Computed values

- low quartz (silicon dioxide), Na-S pair (Na_i–S_O), net charge -1 e: r2SCAN Bader partial charge q on one oxygen atom lying 4.5 Å from the defect center -1.64 e, Bader partial charge q on one silicon atom lying 4.6 Å from the defect center 3.25 e, Bader partial charge q on one oxygen atom lying 4.8 Å from the defect center -1.64 e, Bader partial charge q on one oxygen atom lying 4.9 Å from the defect center -1.62 e, Bader partial charge q on one oxygen atom lying 6.1 Å from the defect center -1.62 e
- amorphous HfO2 bearing 6.7 OH groups per square nanometer, surface O atom (bonded to H and Hf, and to Zr of the adsorbate; donating an H bond to O; level with the adsorbate-free surface's top heavy atom) beside intact adsorbed Zr(NMe2)4, adsorbed at an areal density of 0.84/nm²: r²SCAN on r²SCAN+rVV10 geometries (remark: one small patch, and a learned potential made the glass; at best metastable, as a reacted form is lower; a bond of the surface opens) O Bader charge (ground state) -1.35 e, net Bader charge of the core-ionized oxygen atom, core-hole charge included -0.82 e
- clean α-Al2O3(0001), surface O atom (bonded to 5 Al; 2.2 Å below the adsorbate-free surface's top heavy atom; one of 2 alike) beside reacted AlEt3 (split into C2H5Al (on O) and 2 × C2H5 (on Al)), adsorbed at an areal density of 0.73/nm²: r²SCAN on r²SCAN+rVV10 geometries (remark: other products may be lower) O Bader charge (ground state) -1.70 e, net Bader charge of the core-ionized oxygen atom, core-hole charge included -0.99 e, initial-state O 1s CLS range over like atoms (max − min) 0.12 eV